{"compound": "MgIn2S3", "space_group": "P-3m1", "method": "hybrid DFT (HSE06)", "calculated band gap [eV]": 0.00}
{"compound": "RhCaSr2S6", "space_group": "P2_1/c", "method": "DFT (r2SCAN)", "formation energy [eV per atom]": -1.46}
{"compound": "TaSc2C2", "space_group": "C2/c", "method": "HISS+SOC", "density of states within about 0.2 eV of the Fermi level [states/eV per atom]": 0.247}
{"compound": "InGa5P6", "space_group": "Pmm2", "system": "+1.5% shear strain between [100] and [010]", "method": "DFT (PBEsol)", "hole mass (harmonic mean over directions) [m_e]": 0.225, "energy relative to the unstrained cell [meV/atom]": 0.501, "shear stress [GPa]": 0.506}
{"compound": "ZnCdAs8", "space_group": "P-1", "method": "DFT (PBEsol)", "volume [Å³ per atom]": 22.6}
{"compound": "Na2TaVS4", "space_group": "P-6m2", "method": "DFT (r2SCAN)", "remark": "doubtful: the cell isn't fully relaxed", "calculated band gap [eV]": 0.14}
{"compound": "LuPo", "space_group": "P6_3/mmc", "method": "PET-MAD-S 1.6 (machine-learned potential)", "elastic constant C44 [GPa]": 30.40, "Poisson's ratio (Hill average)": 0.285, "longitudinal speed of sound in a polycrystal [km/s]": 2.779, "transverse speed of sound in a polycrystal [km/s]": 1.523, "elastic Debye temperature [K]": 163.3}
{"compound": "SnGe3Si10", "space_group": "R3m", "system": "-1% biaxial strain in the (0001) plane", "method": "DFT (r2SCAN)", "density of states within about 0.4 eV of the Fermi level [states/eV per atom]": 0.087, "energy relative to the unstrained cell [meV/atom]": 2.887, "mean in-plane stress, positive in tension [GPa]": -2.050}
{"compound": "Hg2CuTi-type GaFeTi2", "system": "ε_[111] = -1.2%, uniaxial", "method": "DFT (r2SCAN)", "volume [Å³ per atom]": 13.7}
{"compound": "SnAl2GaRhSc3Ge", "space_group": "Imm2", "method": "r2SCAN+rVV10", "remark": "doubtful: it includes the strain energy of another functional's geometry", "energy relative to the Pm order [meV/atom]": 6.023}
{"compound": "Pd2Co3Fe2", "space_group": "C2/m", "method": "PBEsol+DMFT", "calculated band gap [eV]": 0.00}
{"compound": "Ga3NP2", "space_group": "P3m1", "method": "hybrid DFT (HSE06)", "calculated band gap [eV]": 0.00}
{"compound": "Co2AgCu", "space_group": "P4mm", "method": "hybrid DFT (HSE06)", "magnetic moment [μB per atom]": 1.01}
{"compound": "Pt6CuSb", "space_group": "I4/mmm", "method": "r2SCAN+SOC", "volume [Å³ per atom]": 15.5}
{"compound": "Cd2K3F7", "space_group": "I4/mmm", "system": "lattice parameters set to K3Zn2F7 values", "method": "G0W0+BSE", "binding energy of the lowest direct exciton [eV]": 1.170, "energy of the lowest bright exciton [eV]": 7.704, "reflectance at 589 nm [%]": 4.070, "refractive index at 589 nm": 1.505, "refractive index at 193 nm": 1.672, "extinction coefficient at 193 nm": 0.000}
{"compound": "TaZr3Si2", "space_group": "P-3m1", "method": "RPA@r2SCAN", "formation energy [eV per atom]": -0.49}